compound  space group  method  result
BaMnAgP  P4/nmm  r2SCAN  3p-projected electron count per P site in the occupied bands 4.5; band center ε_3p − E_F of occupied P states -3.83 eV
BiMn2Cl8  P-1  r2SCAN+U+rVV10  6s-projected electron count per Bi site in the occupied bands 2.0; Bi 6s-band center vs. VBM (occupied states) -9.40 eV; 6p-projected electron count per Bi site in the occupied bands 1.8; 3d-projected electron count per Mn site in the occupied bands 5.1; Mn 3d-band center vs. VBM (occupied states) -3.53 eV; 3p-projected electron count per Cl site in the occupied bands 5.5